DFT results

Task: estimate the HSE06+SOC result for electron transport in strontium hydride chloride (P4/nmm).
Answer: Seebeck coefficient S at T = 600 K and doping concentration 1e+18 cm⁻³ -506 uV/K, Seebeck coefficient S at T = 600 K and doping concentration 1e+19 cm⁻³ -310 uV/K and Seebeck coefficient S at T = 600 K and doping concentration 1e+20 cm⁻³ -133 uV/K

Task: estimate the HSE06+SOC result for holes in NaCuSe (P4/nmm).
Answer: Seebeck coefficient S at T = 600 K and doping concentration 1e+18 cm⁻³ 648 uV/K, Seebeck coefficient S at T = 600 K and doping concentration 1e+19 cm⁻³ 451 uV/K, Seebeck coefficient S at T = 600 K and doping concentration 1e+20 cm⁻³ 268 uV/K and Seebeck coefficient S at T = 600 K and doping concentration 1e+21 cm⁻³ 118 uV/K

Q: What does HSE06+SOC give for holes in tungstia (P21/c)?
A: The Seebeck coefficient S at T = 600 K and doping concentration 1e+18 cm⁻³ is 802 uV/K, the Seebeck coefficient S at T = 600 K and doping concentration 1e+19 cm⁻³ is 604 uV/K, the Seebeck coefficient S at T = 600 K and doping concentration 1e+20 cm⁻³ is 406 uV/K and the Seebeck coefficient S at T = 600 K and doping concentration 1e+21 cm⁻³ is 215 uV/K.

Task: estimate the r²SCAN+SOC result for holes in BaZn(CO3)F2 (P63/m) (remark: The holes are so heavy that they may hop rather than move in bands, which the calculation assumes).
Answer: Seebeck coefficient S at T = 600 K and doping concentration 1e+18 cm⁻³ 864 uV/K, Seebeck coefficient S at T = 600 K and doping concentration 1e+19 cm⁻³ 666 uV/K, Seebeck coefficient S at T = 600 K and doping concentration 1e+20 cm⁻³ 467 uV/K and Seebeck coefficient S at T = 600 K and doping concentration 1e+21 cm⁻³ 265 uV/K

Q: What does r²SCAN+SOC give for electrons in Ag2ZnSiS4 (Pc)?
A: The Seebeck coefficient S at T = 600 K and doping concentration 1e+18 cm⁻³ is -396 uV/K, the Seebeck coefficient S at T = 600 K and doping concentration 1e+19 cm⁻³ is -206 uV/K and the Seebeck coefficient S at T = 600 K and doping concentration 1e+20 cm⁻³ is -68 uV/K.

Q: What does HSE06+SOC give for electrons in Ta3O6N (Cm)?
A: The Seebeck coefficient S at T = 600 K and doping concentration 1e+18 cm⁻³ is -586 uV/K, the Seebeck coefficient S at T = 600 K and doping concentration 1e+19 cm⁻³ is -388 uV/K, the Seebeck coefficient S at T = 600 K and doping concentration 1e+20 cm⁻³ is -196 uV/K and the Seebeck coefficient S at T = 600 K and doping concentration 1e+21 cm⁻³ is -27 uV/K.

Task: estimate the r²SCAN+SOC result for electron transport in In2SbP (I-42d) (remark: The undoped crystal's own electrons and holes change the coefficient by 10 μV/K or more up to 10¹⁸ per cm³ at 900 K, and the second set's often at heavier doping and lower temperature too. Those values hang on the gap, and on giving electrons and holes the same relaxation time. r2SCAN usually makes a gap too narrow. HSE06 gives these bands a gap of 0.69 eV).
Answer: Seebeck coefficient S at T = 600 K and doping concentration 1e+18 cm⁻³ -196 uV/K and Seebeck coefficient S at T = 600 K and doping concentration 1e+19 cm⁻³ -77 uV/K

Q: What does HSE06+SOC give for holes in 2H-plumbous iodide (P-3m1)?
A: The Seebeck coefficient S at T = 600 K and doping concentration 1e+18 cm⁻³ is 648 uV/K, the Seebeck coefficient S at T = 600 K and doping concentration 1e+19 cm⁻³ is 453 uV/K, the Seebeck coefficient S at T = 600 K and doping concentration 1e+20 cm⁻³ is 276 uV/K and the Seebeck coefficient S at T = 600 K and doping concentration 1e+21 cm⁻³ is 135 uV/K.